Simulation summary

## niobium metal (Nb) (Im-3m), interstitial rhodium atom (Rh_{i})
r²SCAN results
remark: not checked against measurements
solution energy of Rh relative to bulk Rh: 1.85 eV